Simulation summary

Crystal & Symmetry & Case & Method & Remark & Result \\
\hline
N$_4$Th$_3$ & R-3m, #166 & - & DD-r2SCANH with spin-orbit coupling & - & smallest vertical gap relative to the band gap E$_g$, both from DD-r2SCANH 0.43 eV \\
BiSc$_2$Te & R-3m, #166 & - & the bands' velocities (r2SCAN, with PBEsol's spin-orbit correction) & - & unscreened plasma frequency (r2SCAN, spin-orbit corrected where applicable) 3.97 eV \\
CaGa$_4$Zn & Cmcm, #63 & - & r2SCAN meta-GGA & - & ΔE$_f$ -0.3 eV per atom \\
(111) Ga$_2$Mn surface & P4/mmm, #123 & - & r2SCAN meta-GGA & - & surface formation energy 1.3 J/m² \\
(10-1) Gd$_2$NaTe$_3$ surface & C2/m, #12 & - & r2SCAN meta-GGA & - & E$_{vac}$ − E$_F$ 3.1 eV \\
Mg$_4$O$_5$V & C2/m, #12 & - & HSE06, on the structure from r2SCAN+U, of the electrons alone, at long wavelengths & - & optical index n 1.836; linear birefringence 0.066 \\
GeIn$_2$Se & I-42d, #122 & temperature: 300 & Boltzmann equation in the hybrid HSE06 & - & orientationally averaged κ$_{ph}$ at T = 300 K from the BTE with HSE06 force constants 5.76 W/(m K); min. principal κ$_L$ (300 K, BTE, HSE06) 5.55 W/(m K); max-to-min anisotropy ratio of the phonon thermal conductivity at 300 K from HSE06 BTE calculations 1.06; mean frequency-normalised phonon linewidth at 300 K from HSE06 Boltzmann transport 1.50 %; ratio of coherences' conductivity κ$_C$ to total lattice thermal conductivity at 300 K (Boltzmann equation, HSE06) 2.00 % \\
MgSn(BO3)2 & R-3 & - & r2SCAN meta-GGA & - & a-axis lattice thermal conductivity at 300 K (r2SCAN, phonon BTE) 17.69 W/(m K); b-axis lattice thermal conductivity at 300 K from the Boltzmann transport equation with r2SCAN 17.69 W/(m K); c-axis lattice thermal conductivity at 300 K from the Boltzmann transport equation with r2SCAN 12.18 W/(m K); κ-weighted median phonon MFP (r2SCAN, BTE, 300 K) 58.7 nm; directionally averaged lattice thermal conductivity κ$_l$ at 300 K for a monoisotopic composition (Peierls–Boltzmann equation, r2SCAN) 16.60 W/(m K); relative weight of four-phonon processes in the scattering of heat-conducting phonons at 300 K (r2SCAN Boltzmann transport) 3.0 % \\
CaGe$_2$LiNi$_2$ & Pmn2$_1$, #31 & - & r2SCAN meta-GGA & - & ρ 5.36 g/cm3; energy relative to competing phases 56 meV atom⁻¹; crystal binding energy relative to isolated atoms 3.93 eV per atom; density of states at the Fermi energy 0.33 per eV per atom \\
clathrate-I Ge$_{19}$I$_4$Sb$_4$ & - & - & r2SCAN0 & - & high-frequency dielectric constant ε$_∞$ 14.40; frequency of the lowest Γ-point optical mode 58 cm-1; top of the phonon spectrum at Γ with the LO–TO correction applied 288 cm-1 \\
Hf6Zr3N & Cmc21 & (221) surface & r2SCAN meta-GGA & - & surface formation energy 2.1 J/m² \\
NdPdBi & F-43m & - & DD-r2SCANH & 4f levels left out & calculated bandgap 0.4 eV \\